Simulation summary

* orthorhombic NiAl<sub>3</sub> (Pnma), Ni<sub>i</sub>: PBEsol + transition-state theory with r²SCAN vibrations (remark: the same calculation in r2SCAN missed its lab check on diffusion in compounds) log10 of the defect diffusion coefficient along the c axis in cm²/s at 300 °C -13.5